compound & system & theory & interatomic distance R(O-H) of the cleaving bond [Å] & Mayer bond index of the breaking O···H bond & bond-forming Rh···O distance [Å] & Mayer bond order of the developing rhodium–oxygen bond & bond-forming Rh···H distance [Å] & Mayer bond order of the developing rhodium–hydrogen bond \\
\hline
transition state of the gas-phase oxidative addition Rh(Me-amd)(CO)2 + CH3OH → RhH(Me-amd)(CH3O)(CO)2 & singlet path; Me-amd: N,N'-dimethylacetamidinate & ωB97X-D3(BJ) & 1.45 & 0.30 & 2.09 & 0.48 & 1.58 & 0.64 \\